First-principles data

The Pd_i defect in tantalum(V) nitride (space group #63) was studied in HSE06, where its closest palladium–nitrogen distance, charge state +2 equals 2.09 angstrom, its closest palladium–nitrogen distance, charge state +1 equals 2.13 angstrom and its closest palladium–nitrogen distance, charge state 0 equals 2.12 angstrom.